Simulation summary

compound; space group; system; method; mean NN distance [Å]; extent of the slab's atomic coordinates along the surface normal [Å]; minimum nearest-neighbour distance [Å]
lanthanum platinum borocarbide (LaPt2B2C); I4/mmm, #139; (100) facet, 5.8 Å film; r²SCAN; 1.923; 3.994; 1.466